DFT results

According to r2SCAN+D3(BJ)-ATM, AlRu4Nb2Ti [R-3m, No. 166] ((0001) in-plane biaxial strain of -1%) has a computed band gap of 0.0 eV.